single gas-phase pair of neutral Li and Mn atoms, lowest electronic state found, spin-unrestricted
functional: scalar-relativistic CCSD(T)
remark: unlike r2SCAN's
difference between the numbers of majority- and minority-spin electrons at 0.45 Å: 2
difference between the numbers of majority- and minority-spin electrons at 0.5 Å: 2
difference between the numbers of majority- and minority-spin electrons at 0.6 Å: 2
difference between the numbers of majority- and minority-spin electrons at 0.7 Å: 2
difference between the numbers of majority- and minority-spin electrons at 0.8 Å: 2
difference between the numbers of majority- and minority-spin electrons at 0.9 Å: 2

InGaZnO4 [P2/m], N on O's site, Ga and Zn ordered in rows, charge +1, spin 1, on the O site with 2 Ga and 2 Zn at a mean 1.99 Å, about Cs symmetry, nucleus: In with 6 O at 2.14 to 2.21 Å, 4.59 Å from the atom with the most spin, mean of 2 alike
functional: DD-PBE0 on HSE06 geometries
remark: this charge is never the stable one; the isotropic part lacks core polarization
A_iso(¹¹⁵In): -11.7 MHz
b(¹¹⁵In) (A∥ = a + 2b): 0.61 MHz

In-Zn-O in the amorphous phase (In:Zn at. ratio 2:1), In atom (with a share of the trapped electrons; neighbours O at 2.04, 2.18 and 2.31 Å; nearest metal In at 2.71 Å; 3.06 Å from the defect) at interstitial H (charge -1; as a hydroxyl; nearest metals Zn at 2.2 Å, In at 2.6 Å, Zn at 2.9 Å, In at 3.1 Å and In at 3.1 Å)
functional: HSE06 ΔSCF on r2SCAN geometries
remark: not checked against measurements; a learned potential made the glass; the structure isn't a minimum in HSE06; it may ionize in a larger cell; metals trap two of the electrons, and in HSE06 such forms are almost never as stable as charge +1; includes a lasting rearrangement of the glass; without the cell's charged background, about 0.2 eV higher per unit of positive charge
indium 3d core-level binding energy minus its mean value in the film without defects: -0.13 eV

decomposition of surface-bound SiH(CH3)3 to surface-bound Si(CH3)3 and hydrogen adatom on Co(0001)
functional: optB88-vdW//rev-vdW-DF2
remark: not checked against measurements
reaction energy with each species adsorbed separately: -0.86 eV

Si(nPr)Cl3 adsorbed on W(110), with half a layer of O in threefold hollows (2×1), coverage 0.88 per nm², reacted: split into SiC3H7Cl2 (on O) and Cl (on W), 1 Si-Cl bond opened
functional: rev-vdW-DF2
remark: not checked against measurements; other products may be lower
reactive chemisorption energy, gas-phase reference (negative = exothermic): -1.61 eV

Ir(acac)3 adsorbed on Ir(111) precovered with 1.2 acac per nm², 1.61 nm² cell, acac: acetylacetonate
functional: rev-vdW-DF2
remark: this method missed its lab check on clean surfaces
adsorption energy E_ads (negative = bound): -1.68 eV
change in adsorption energy relative to the clean surface (positive = weaker binding): 0.54 eV

amorphous SiO2 surface bearing 4.1 OH groups per nm², reaction O-H* + SnCl4 → O-SnCl3* + HCl, 1.45 nm² cell
functional: ωB97M-V//r2SCAN+rVV10 with a CCSD(T) cluster correction
remark: not checked against measurements; one patch of a glass that a learned potential made; the slab has a lower form
reaction energy to the adsorbed products, relative to the separated reactants: -0.07 eV
reaction energy from the separated reactants to the separated products: 0.20 eV
energy required to desorb the gaseous product: 0.26 eV

beta-Si3N4, Ti in an interstitial position, charge +1, spin 3/2, about S6 symmetry, nucleus: Si with 4 N at 1.71 to 1.76 Å, 2.82 Å from the atom with the most spin, mean of 6 alike
functional: PBEsol on HSE06 geometries
∫(ρ↑ − ρ↓) dV over the atom's Voronoi cell: 0.033 electrons

single gas-phase pair of neutral Mn and Ba atoms, lowest electronic state found, relative to the separate atoms
functional: scalar-relativistic MP2
remark: not checked against measurements; less sure, as one determinant describes the pair poorly; far from CCSD(T), as second order isn't enough
pair potential V(r) at r = 1.5 Å: 15.88 eV
pair potential V(r) at r = 2 Å: 0.846 eV

amorphous 3:1:2 indium-gallium-zinc oxide, Ga atom (neighbours O at 1.84, 1.85 and 1.87 Å; H at 1.59 Å; nearest metal Ga at 3.08 Å; 1.59 Å from the defect) at an O vacancy holding two H (charge 0; as two H on metals; the missing O was bonded to 2 In and 1 Ga; nearest metals Ga at 1.8 Å, In at 2.1 Å, In at 2.4 Å, Ga at 3.4 Å and Zn at 3.5 Å)
functional: HSE06 ΔSCF on r2SCAN geometries
remark: not checked against measurements; a learned potential made the glass
gallium 2p core-level binding energy minus its mean value in the film without defects: 0.40 eV

the reaction CCHCC* → CHCC* + C* on Ru(0001)
functional: harmonic transition-state theory on rev-vdW-DF2
remark: this method missed its lab check on barriers
200 °C forward rate constant, log10(k/s⁻¹): 2.1
300 °C forward rate constant, log10(k/s⁻¹): 4.0
400 °C forward rate constant, log10(k/s⁻¹): 5.4
log10 of the backward rate constant in site⁻¹ s⁻¹ at 300 °C and unit coverages: 2.7

vacancy-compensated Al-doped HfO2 in the antipolar Pbca structure, 6.25% Al on cation sites, 1.56% V_O on O sites, clamped to the polar phase's (111) plane at +2% biaxial strain, in its own lowest orientation, one quasi-random Hf30Al2O63 cell
functional: HSE06 on r2SCAN+rVV10 geometries
remark: not checked against measurements
energy relative to the polar orthorhombic Pca2_1 film: 19.0 meV per formula unit

bixbyite In2O3 [Ia-3], vacancy of In, on the In site with 6 O neighbours at a mean 2.19 Å, net spin 0 μB at charge -1 and 1 μB at charge -2, in a metastable form at charge -1
functional: HISS
remark: one charge is never the lowest (negative U); a lower electronic state was found; one vibration describes it poorly; from an extrapolated curve; such barriers missed their lab check, and real ones can be far lower
Marcus activation energy for electron capture by the defect in charge state -1: 0.55 eV

polar o-HfO2 co-doped on the cation sublattice with Gd (3.12%) and Nb (3.12%), stress-free, one quasi-random Hf30GdNbO64 cell, uniform polarization reversal with the polar and spacer layers swapping roles
functional: r2SCAN+rVV10
remark: not checked against measurements
energy of the switched state relative to the initial state, with the dopant sites unchanged: 0.5 meV per formula unit
Psp (half the switching charge along c): 53.9 μC/cm2

SiH-Si + OH⁻ reaction in water (Si-Si dimer bond cleavage, H-capped nine-atom Si(100) cage model of silicon), 3 further explicit waters, etchant at 1 mol/L, associative path
functional: PBE0-D3(BJ)/SMD//B3LYP-D4
remark: this method missed its lab check
ΔG‡ at 25 °C (maximum rise in G from the reactants or any prior minimum): 52.9 kJ mol⁻¹
log10 of the per-bond transition state theory rate in s⁻¹ at 25 °C in 1 M etchant: 3.5

wurtzite ZnO with Mg on 66.7% of the cation sites, (0001) film at +1% biaxial strain, one quasi-random Mg32Zn16O48 cell, uniform polarization reversal through the layered hexagonal structure
functional: r2SCAN
remark: not checked against measurements
barrier height for polarization switching: 88.8 meV per formula unit
energy of the switched state relative to the initial state, with the dopant sites unchanged: -0.2 meV per formula unit

AlN, Mg substitutional on Al adjacent to a N vacancy, in its lowest form at each charge
functional: r2SCAN
remark: not checked against measurements
P_min (q = +2, EF at VBM), lowest principal value of the elastic dipole tensor Pij (P > 0 for expansion): 8.9 eV
elastic dipole tensor, middle principal component, q = +2, EF at VBM, positive if the defect expands the lattice: 11.5 eV
largest principal value of the elastic dipole tensor in charge state +2 with the Fermi level at the VBM (positive for lattice expansion): 22.7 eV

the gas-phase reaction Al(N(CH3)2)2(EtCp) → AlH(N(CH3)2)(EtCp) + CH3NCH2
functional: r2SCAN-D4//PBE0-D3(BJ)
remark: the same calculation in ωB97M-V missed its lab check on main-group barriers
activation enthalpy of an individual reaction step at 298 K: 161.2 kJ mol⁻¹

polycrystalline CsCl-type RuAl wire with 0.5 nm of insulating liner, trench twice as deep as wide, 295 K, diffuse walls, grains as long as the conductor is wide
functional: LAK + a Boltzmann-Landauer line model
remark: not checked against measurements; some of the line model's inputs missed their lab checks; the grain boundaries' resistance may not be converged; a grain boundary is taken without spin, though a magnetic state lies lower; another form of a grain boundary would change it
normalized line resistance R/L for a 8 nm trench width: 3390 Ω/μm
normalized line resistance R/L for a 10 nm trench width: 1730 Ω/μm
normalized line resistance R/L for a 15 nm trench width: 540 Ω/μm
normalized line resistance R/L for a 20 nm trench width: 246 Ω/μm
normalized line resistance R/L for a 50 nm trench width: 24.6 Ω/μm

NbAl3 [I4/mmm], (001) slab, D022 structure, 17.1 Å slab, relaxed in the 1×1 cell, cut between atomic planes 2.14 Å apart, with Al outermost on one side and Nb and Al on the other
functional: r2SCAN
remark: may depend on the slab's thickness
WF (on the side cut with Al outermost): 4.26 eV
WF (on the side cut with Nb and Al outermost): 4.55 eV

electron-impact ion-pair formation from gas-phase PCl2(NCO) giving PCl(NCO)⁺ and Cl⁻
functional: CCSD(T)//ωB97X-D3(BJ)
remark: not checked against measurements
thermochemical onset at 0 K: 7.89 eV

Si(110) with adsorbed H covering the rest of the surface, band of the symmetric Si-H stretch of SiH3 bonded to Si (one mode per cell) at the reacting site after the step SiH3Cl(g) → SiH3* + Cl* (at two bonded surface atoms (bare Si and bare Si)), 1.3 nm² cell
functional: rev-vdW-DF2
remark: the product may have lower forms
mean bond distance of the stretching bonds: 1.497 Å

ferroelectric orthorhombic HfO2, Ti in an interstitial position, in the lowest form on its migration path
functional: r2SCAN
remark: not checked against measurements
P_min (q = +4, EF at VBM), lowest principal value of the elastic dipole tensor Pij (P > 0 for expansion): 18.6 eV
elastic dipole tensor, middle principal component, q = +4, EF at VBM, positive if the defect expands the lattice: 28.4 eV
largest principal value of the elastic dipole tensor in charge state +4 with the Fermi level at the VBM (positive for lattice expansion): 50.7 eV

antipolar orthorhombic (Pbca) Hf0.5Zr0.5O2 with Sc on 6.25% of the cation sites and compensating vacancies on 1.56% of the O sites, clamped to the polar phase's (001) plane at -1% biaxial strain, in its own lowest orientation, one quasi-random Hf15Zr15Sc2O63 cell
functional: r2SCAN+rVV10
remark: not checked against measurements
pseudocubic lattice parameter, shortest axis: 4.990 Å
pseudocubic lattice parameter bpc, with apc ≤ bpc ≤ cpc: 5.100 Å
largest of the three pseudocubic cell lengths: 5.189 Å